Computed values

| crystal | system | functional | remark | activation energy E_a [eV] | reverse barrier height with respect to the products in their adsorbed state [eV] | effective energy barrier including the desorption step (largest climb from any state to any later state) [eV] |
|---|---|---|---|---|---|---|
| amorphous SiO2 with an areal OH density of 4.1 groups/nm² | reaction O-H* + O-Sb(OEt)2* → (O)2Sb(OEt)* + EtOH (later ligand exchange; following O-H* + Sb(OEt)3 → O-Sb(OEt)2* + EtOH; the grafted Sb is bonded to one O of the surface), A = 1.45 nm² per surface cell | r²SCAN+rVV10 | this method missed its lab check on barriers; one patch of a glass that a learned potential made | 0.66 | 0.08 | 0.82 |